First-principles data

| compound | system | functional | remark | dissociation energy at 0 K [eV] |
|---|---|---|---|---|
| gas-phase dissociation n-C6H14⁺ → CH3CH2CH2CH2CH2⁺ (rearranged) + CH3 | parent molecule: hexane | ωB97M-V//ωB97X-D3(BJ) | not checked against measurements | 0.76 |
| gas-phase dissociation W(NtBu)2(NMe2)⁻ → W(NtBu)2 + NMe2⁻ | - | ωB97M-V//ωB97X-D3(BJ) | not checked against measurements; spin-contaminated | 4.73 |
| gas-phase dissociation Fe(CO)3(NCMe)⁻ → Fe(CO)2(NCMe)⁻ + CO | NCMe: acetonitrile | ωB97M-V//ωB97X-D3(BJ) | not checked against measurements; the double hybrid and the other functionals disagree; spin-contaminated | 1.15 |
| the gas-phase dissociation IrCp(thf)⁺ → IrCp + THF⁺ | thf: tetrahydrofuran | ωB97M-V//ωB97X-D3(BJ) | not checked against measurements | 5.13 |
| GeHFCl⁺ formation from gaseous GeHFCl₂⁺ by neutral loss of Cl | - | ωB97M-V//ωB97X-D3(BJ) | not checked against measurements | 1.11 |
| dissociation of gaseous MoCl₂(CO)₂⁻ into MoCl₂(CO)⁻ and CO | - | ωB97M-V//ωB97X-D3(BJ) | not checked against measurements | 1.90 |
| the gas-phase dissociation CHBrI⁻ → CHI + Br⁻ | - | ωB97M-V//ωB97X-D3(BJ) | not checked against measurements; a ground state's spin is unsure | 1.56 |
| loss of Cl⁻ from gaseous GaCl₂Br⁻ to give GaClBr | - | ωB97M-V//ωB97X-D3(BJ) | not checked against measurements | 2.44 |